{"formula": "IrPt3", "sg": "P4/mmm", "case": "+3.6% shear strain between [100] and [001]", "xc": "GGA-PBE", "density of states within about 0.2 eV of the Fermi energy [states/eV per atom]": 1.692, "strain-induced change in total energy [meV/atom]": 6.391, "shearing stress (τ) [GPa]": 3.707}
{"formula": "PbO", "sg": "P42/mmc, #131", "xc": "GGA-PBEsol", "remark": "doubtful", "density of states within about 0.2 eV of the Fermi energy [states/eV per atom]": 0.398, "mean carrier speed at the Fermi energy [10⁵ m/s]": 2.579}